Simulation summary

Formula  Space group  Case  Method  Remark  Result
HfTiS₄  -  2D sheet, biaxial in-plane strain ε = +3%  vdW-DF-cx  -  strain-induced change in total energy 19.62 meV atom⁻¹; average in-plane stress σ2D (+ tensile, − compressive) 2.787 N/m
In₂SbBi  R3m  -0.8% biaxial strain parallel to (0001)  GGA-PBEsol  -  strain-induced change in total energy 1.161 meV atom⁻¹; average in-plane stress (σxx + σyy)/2 (tensile > 0) -0.638 GPa
CdHgSeTe  P3m1  -2% biaxial strain parallel to (0001)  TPSS  -  strain-induced change in total energy 5.735 meV atom⁻¹; average in-plane stress (σxx + σyy)/2 (tensile > 0) -1.387 GPa
Ga4SbAs2P  P-42m  +3% biaxial strain in the (001) plane  GGA-PBE  -  strain-induced change in total energy 12.85 meV atom⁻¹; average in-plane stress (σxx + σyy)/2 (tensile > 0) 2.757 GPa
BeGeP₂  I4̄2d  +3% uniaxial deformation along [001]  PET-OMat-S (machine-learned potential)  -  strain-induced change in total energy 6.142 meV atom⁻¹; tension-positive uniaxial stress 3.735 GPa
α-Ti  -  -1.6% biaxial strain parallel to (101̄0)  PET-MAD-S 1.6 (machine-learned potential)  -  strain-induced change in total energy 2.776 meV atom⁻¹; average in-plane stress (σxx + σyy)/2 (tensile > 0) -1.474 GPa
FeCoPt  C2/m  +2% biaxial strain parallel to (100)  GGA-PBEsol  doubtful  strain-induced change in total energy 11.63 meV atom⁻¹
Hg₂SSe  Cm  (001) plane strained biaxially by +2.4%, remaining dimensions unchanged  LDA  -  strain-induced change in total energy 11.61 meV atom⁻¹; average in-plane stress (σxx + σyy)/2 (tensile > 0) 2.787 GPa
SrRuO₃  I4/mcm  +0.5% biaxial strain parallel to (001)  MACE-MPA-0 (machine-learned potential)  -  strain-induced change in total energy 0.328 meV atom⁻¹; average in-plane stress (σxx + σyy)/2 (tensile > 0) 0.845 GPa
PtNiCu2  C2/m  +3% biaxial strain in the (010) plane  PET-OMat-S (machine-learned potential)  -  strain-induced change in total energy 20.54 meV atom⁻¹; average in-plane stress (σxx + σyy)/2 (tensile > 0) 8.402 GPa
YScO3  P2/m  -1% biaxial strain in the (001) plane  PET-OMAD-S+D3(BJ) (machine-learned potential)  -  strain-induced change in total energy 1.063 meV atom⁻¹; average in-plane stress (σxx + σyy)/2 (tensile > 0) -1.437 GPa
Mn₃Pt  P6₃/mmc  +3% uniaxial deformation along [11̄00]  revPBE  doubtful: it includes the strain energy of another functional's geometry  strain-induced change in total energy -7.808 meV atom⁻¹
half-Heusler ScNiBi  -  -0.8% biaxial strain parallel to (001)  GGA-PBE  -  strain-induced change in total energy 1.691 meV atom⁻¹; average in-plane stress (σxx + σyy)/2 (tensile > 0) -1.572 GPa
LiBiCl₆  R3̄  -1% uniaxial deformation along [0001]  GGA-PBE  -  strain-induced change in total energy 0.159 meV atom⁻¹; tension-positive uniaxial stress -0.186 GPa
Ba₂ZrTiO₆  Fm3̄m  +2% uniaxial deformation along [001]  rigid-ion Morse (force field)  -  strain-induced change in total energy 2.901 meV atom⁻¹; tension-positive uniaxial stress 3.291 GPa
Re₃Te₂Se₂Br  -  2D sheet, biaxial in-plane strain ε = +1.5%  GGA-PBEsol  -  strain-induced change in total energy 3.614 meV atom⁻¹; average in-plane stress σ2D (+ tensile, − compressive) 1.260 N/m